DFT results

r2SCAN gives the Mössbauer hyperfine parameters of 193Ir in Ta$_6$W$_5$Ir (No. 71) an isomer shift against Ir metal (Ir) of 1.11 mm/s.
r2SCAN gives the Mössbauer hyperfine parameters of 193Ir in SnIrS (No. 14) an isomer shift against Ir metal (Ir) of -1.05 mm/s.
r2SCAN predicts that the Mössbauer hyperfine parameters of 193Ir in AgIrAsO$_6$ (No. 163) has an isomer shift against Ir metal (Ir) of 0.33 mm/s.
r2SCAN gives the Mössbauer hyperfine parameters of 193Ir in La$_3$Ir$_2$Sn$_4$ (No. 12) an isomer shift against Ir metal (Ir) of -0.55 mm/s.
r2SCAN gives the Mössbauer hyperfine parameters of 193Ir in Sr$_2$MgIr$_2$ (No. 15) an isomer shift against Ir metal (Ir) of 1.68 mm/s.
r2SCAN gives the 193Ir Mössbauer spectrum of Ti3Rh2IrGa3 (P-62m) an isomer shift against Ir metal (Ir) of 1.36 mm/s.
r2SCAN predicts that the 193Ir Mössbauer spectrum of Hf6Ru5Ir (Immm) has an isomer shift against Ir metal (Ir) of 1.21 mm/s.
r2SCAN predicts that the Mössbauer hyperfine parameters of 193Ir in Ti$_5$IrPd$_4$ (No. 123) has an isomer shift against Ir metal (Ir) of 1.48 mm/s.
r2SCAN predicts that the Mössbauer hyperfine parameters of 193Ir in Ni$_5$Ir$_2$GaSi$_2$ (No. 127) has an isomer shift against Ir metal (Ir) of -0.73 mm/s.
r2SCAN gives the Mössbauer hyperfine parameters of 193Ir in Y$_2$IrCu$_2$ (No. 12) an isomer shift against Ir metal (Ir) of 1.95 mm/s.
r2SCAN predicts that the Mössbauer hyperfine parameters of 193Ir in ZrIrPtCu (No. 47) has an isomer shift against Ir metal (Ir) of 0.35 mm/s.
r2SCAN gives the Mössbauer hyperfine parameters of 193Ir in TiRh$_4$Ir (No. 65) an isomer shift against Ir metal (Ir) of 1.15 mm/s.
r2SCAN gives the Mössbauer hyperfine parameters of 193Ir in Na$_3$In$_3$IrO$_8$ (No. 166) an isomer shift against Ir metal (Ir) of -0.84 mm/s.
r2SCAN predicts that the 193Ir Mössbauer spectrum of Y3MgRhIr2Zn2 (Amm2) has an isomer shift against Ir metal (Ir) of 2.17 mm/s.
r2SCAN predicts that the Mössbauer hyperfine parameters of 193Ir in SrIrV$_2$O$_8$ (No. 164) has an isomer shift against Ir metal (Ir) of -0.86 mm/s.
r2SCAN gives the 193Ir Mössbauer spectrum of Y2Ir2Sn (C2/c) an isomer shift against Ir metal (Ir) of 1.22 mm/s.
r2SCAN predicts that the 193Ir Mössbauer spectrum of FeCo3Ir4 (I4/mmm) has an isomer shift against Ir metal (Ir) of 0.62 mm/s.
r2SCAN predicts that the Mössbauer hyperfine parameters of 193Ir in Zr$_{10}$Ir$_3$Pt$_3$ (No. 189) has an isomer shift against Ir metal (Ir) of 2.08 mm/s.
r2SCAN gives the Mössbauer hyperfine parameters of 193Ir in SrLaIr$_4$ (No. 216) an isomer shift against Ir metal (Ir) of 1.15 mm/s.
r2SCAN gives the Mössbauer hyperfine parameters of 193Ir in SrIr$_4$In$_2$Ge$_4$ (No. 121) an isomer shift against Ir metal (Ir) of -0.36 mm/s.
r2SCAN predicts that the Mössbauer hyperfine parameters of 193Ir in Mg$_5$Ir (No. 12) has an isomer shift against Ir metal (Ir) of -0.09 mm/s.
r2SCAN predicts that the 193Ir Mössbauer spectrum of VFeCoIr (Pmmm) has an isomer shift against Ir metal (Ir) of 1.39 mm/s.
r2SCAN gives the Mössbauer hyperfine parameters of 193Ir in Hf$_2$TiIr$_2$In$_3$ (No. 38) an isomer shift against Ir metal (Ir) of 1.47 mm/s.
r2SCAN predicts that the Mössbauer hyperfine parameters of 193Ir in CoRuIr$_2$ (No. 139) has an isomer shift against Ir metal (Ir) of 0.81 mm/s.